compound & system & functional & remark & Bader charge of the attacked Si [e] & Bader charge of the leaving C [e] \\
\hline
amorphous hydrogenated silicon carbonitride (a-SiCN:H) containing 39 at.% hydrogen (Si36N22C28H54 model) & reaction Si-C + H2O → Si-OH + H-C of one molecule with one Si-C bond, pristine host without the molecule, one typical scissile bond (1.9 Å), target Si bearing 1 N and 3 C, leaving-group C attached to 1 H and 3 Si at 104°, 110° and 121° to the scissile bond & r²SCAN+rVV10 & the glass is a bond-switching model & 2.82 & -2.09 \\